DFT results

According to r²SCAN, CsMnI3 (P63/mmc) has a magnetic moment of 0.00 μB/atom.
According to GGA-PBE, TiMoAs4 (Cm, #8) has a volume of 17.5 Å³/atom.